First-principles data

formula, space group, case, theory, remark, binding energy (positive if they attract) [eV]
Mo, Im-3m, "F-F pair (F off-centre on a vacant Mo site), 108-site supercell, 2.32 Å apart, on lattice sites 2.73 Å apart, sharing no host neighbours, each F beside 4 Mo", RPBE on rescaled r2SCAN geometries, "the same calculation in r2SCAN missed its lab check on indium's pairs in Cu and Ag; may include binding to the vacancy beside F; the interaction reaches far, so further shells and periodic images may matter", 1.967